Calculated properties

Sr2Pt3GaSn4 in P-4m2 by r2SCAN => size of the Ga NMR quadrupolar coupling C_Q 27.8 MHz, highest Ga NQR frequency 13.9 MHz
BiCuPd2 in P4/mmm by r2SCAN => size of the Cu NMR quadrupolar coupling C_Q 8.73 MHz, highest Cu NQR frequency 4.37 MHz, EFG tensor eigenvalue V_zz for Bi -6.16 ×10²¹ V/m², electric field gradient asymmetry η at the bismuth nucleus 0.00, size of the Bi NMR quadrupolar coupling C_Q 62.8 MHz, highest Bi NQR frequency 10.5 MHz
VAs in P-6m2 by r2SCAN => size of the As NMR quadrupolar coupling C_Q 26.0 MHz, highest As NQR frequency 13.0 MHz
K2NpO6Pa in Fm-3m by r2SCAN => size of the O NMR quadrupolar coupling C_Q 0.810 MHz, highest O NQR frequency 0.231 MHz